Formula & Space group & System & Method & Remark & Result \\
\hline
wurtzite AlN & P63mc & interstitial Zn, charge +2 & PBEsol (partly with r2SCAN force constants) + T-matrix & not checked against measurements; the defect's scattering is probably a little low; a charged defect's resonance can depend on the cell's size & lowest resonance frequency in phonon scattering from the phase shifts, including broad resonances 2.8 THz \\
bare Ag(100) following oxygen adsorption, 12.0 × 10¹⁴ cm⁻² O added & - & periodic surface cell, 1.33 nm² in area & r2SCAN+rVV10 & a rebuilt layer, which a real surface needn't reach & Bader charge averaged over added oxygen atoms that each bind 5 Ag and sit over 0.6 Å below one or more of those -1.01 e; mean O–Ag bond distance for added O coordinated to 5 Ag and lying more than 0.6 Å below at least one of them 2.245 angstrom \\
wz-AlN:Mg,W with 12.5% Mg and 4.17% W as percentages of all cation sites & - & cell relaxed to zero stress, single Al₄₀Mg₆W₂N₄₈ SQS, all units switched together via the layered hexagonal phase & r²SCAN & the same calculation in r2SCAN+rVV10 missed its lab check; real films switch at far lower fields & intrinsic coercive field from max. dE/dP along the path, forward switching 21.2 MV/cm; ideal coercive field from the steepest point of the switching energy profile, backward 21.9 MV/cm \\
TiB₂ & P6/mmm, No. 191 & (10-10) slab, AlB₂-type structure, 15.7 Å slab relaxed in a 1×1 surface cell, cleaved between planes 0.87 Å apart, B-terminated on one side and Ti-terminated on the other, on the Ti-terminated face, for the B atom 0.72 Å below the topmost atom & r²SCAN & r2SCAN probably overstates the clean faces' magnetism & vertical shift from the bulk lattice site (positive towards the vacuum) 0.04 angstrom; magnitude of the lateral shift from the unrelaxed bulk position 0.00 angstrom; Bader effective charge Q -1.20 e; shortest B-B interatomic distance 1.758 angstrom \\
N₂H₄* dissociation to NH₂NH* + H* on CH₂CHCH₂/Mo(321) with 2.7 CH₂CHCH₂ species/nm² & - & slab area 1.11 × 10⁻¹⁴ cm² per cell & RPBE//rev-vdW-DF2 & - & reverse Ea relative to isolated adsorbed products 1.32 eV; ΔEa,app (covered − clean), with gas-phase reference states 0.60 eV \\
a-InGaZnO (In:Ga:Zn = 1:4:1) & - & Ga atom (bonded to 5 O; 3.97 Å from the defect) at an O vacancy holding two H (charge +2; as one H on metal and a hydroxyl; the missing O was bonded to 2 Ga and 1 Zn; nearest metals Ga at 1.8 Å, Ga at 1.9 Å, Zn at 2.6 Å, Ga at 2.9 Å and Ga at 3.7 Å) & HSE06 on r2SCAN geometries & such values missed their lab check; a learned potential made the glass & nuclear quadrupole coupling constant C_Q of ⁷¹Ga -23.2 MHz \\
GaAlSb2 & P-4m2 & interstitial As, an ordered alloy, with the pure elements as reservoirs & r2SCAN+rVV10 with HSE06 band edges & a lower state may be missing; not checked against measurements & ΔHf (EF = E_VBM + Eg/2) 2.44 eV; energetically most favorable charge state, Fermi level halfway between VBM and CBM 0.00 e \\
bare ruthenium (0001) substrate & - & band of the C-C stretch of CH3 bonded to C (2 modes per cell) at the reacting site before the step ZnEt* → Zn* + Et* (earlier: ZnEt2 dissociates at its bond to Et), computational cell 1.0 nm² in area & GGA-PBEsol & such values missed their lab check in r2SCAN+rVV10 & mean harmonic wavenumber weighted by IR intensity 999 cm^-1 \\
aqueous conversion of [V(C2H5O7P2)(OH)(H2O)3]⁻ (octahedral, triplet, ligand bound by 2 phosphoryl O, protonated at alcohol O and phosphoryl O) to [V(C2H5O7P2)(OH)(H2O)2]⁻ (octahedral, triplet, ligand bound by 3 phosphoryl O, protonated at alcohol O and phosphoryl O) & - & balanced by liquid water; ligand, in any protonation state: 1-hydroxyethane-1,1-diphosphonate & r2SCAN-D4/SMD//B3LYP-D4 with no outer waters & not checked against measurements & ΔG° at 25 °C 9.2 kJ mol⁻¹ \\
amorphous InGaZnO₄ surface model (OH coverage = 6.9 nm⁻²) & - & band of the bend of OH bonded to Ga and In (the 2nd highest in wavenumber of 4 such; one mode per cell) at the reacting site before the step O-H* + O-WF5* → (O)2WF4* + HF (earlier: WF6 binds at O-H and loses F as HF), computational cell 1.2 nm² in area & GGA-PBEsol & such values missed their lab check in r2SCAN+rVV10; one small patch, and a learned potential made the glass & ν̃_harm 1015 cm^-1 \\
hydroxylated α-cristobalite SiO₂(101) (single silanols, 4.9 OH/nm²) & - & band of the O-H stretch of hydrogen-bonded OH bonded to Si (one mode per cell) at the reacting site before the step O-HfCl3* + tBuOH → O-HfCl2(OtBu)* + HCl (earlier: HfCl4 binds at O-H and loses Cl as HCl), computational cell 1.6 nm² in area & rev-vdW-DF2 & not checked against measurements & out-of-plane IR intensity per cell 120 km/mol \\
Ca adatom on free-standing O-doped 1H-MoTe₂ monolayer (one upper-face Te replaced by O) & - & as adsorbed, incident from above, supercell with 63 atoms in the sheet & HSE06+rVV10 on r2SCAN+rVV10 geometries & - & absolute HOMO level on the vacuum scale, atom side -4.29 eV; LUMO energy relative to the vacuum level on the atom's side -3.30 eV \\
zinc-blende GaAs & F-43m, No. 216 & interstitial titanium atom, charge +1, spin 3/2, about Td symmetry, nucleus: Ti with 4 Ga at 2.63 Å and 6 As at 2.85 Å, part of the defect and with the most spin & HSE06 & transition-metal guests' couplings missed their lab check; much of the isotropic part may be the PAW potential's error; the orbital term is left out, and may be large & ⁴⁷Ti Fermi contact term a_iso 21.3 MHz \\
HfN & Fm-3m, No. 225 & - & RPBE on rescaled r2SCAN geometries & not checked against measurements & bulk ballistic G/A along [001] (T = 300 K) 1.04 ×10¹⁵ S/m² \\
reaction of RuCl₄ with SiH₂Cl₂ to form Ru(SiHCl₂)Cl₃ and HCl in the gas phase & - & - & ωB97M-V//ωB97X-D3(BJ) & - & κ_Eckart (singlet path, highest TS, 100 °C) 1.3; κ_Eckart (singlet path, highest TS, 200 °C) 1.2; κ_Eckart (singlet path, highest TS, 300 °C) 1.1; κ_Eckart (singlet path, highest TS, 400 °C) 1.1 \\
AlF₃ & - & Al PKA, 176-atom α-AlF₃ supercell at 0 K, 6-fold F-coordinated recoil atom, v ∥ [-0.73 1 -0.27 0.68], 43° to the nearest bond, b = 0.8 Å for the F atom 3.6 Å ahead, one trajectory, T_recoil = 29.7 eV & r2SCAN molecular dynamics & - & primary knock-on atom (PKA) kinetic energy Ek at a simulation time of 3.86 fs 25.61 eV; primary knock-on atom (PKA) kinetic energy Ek at a simulation time of 5.43 fs 22.07 eV; primary knock-on atom (PKA) kinetic energy Ek at a simulation time of 7.07 fs 18.53 eV; primary knock-on atom (PKA) kinetic energy Ek at a simulation time of 10.74 fs 14.09 eV; primary knock-on atom (PKA) kinetic energy Ek at a simulation time of 16.18 fs 10.99 eV; primary knock-on atom (PKA) kinetic energy Ek at a simulation time of 23.73 fs 5.50 eV \\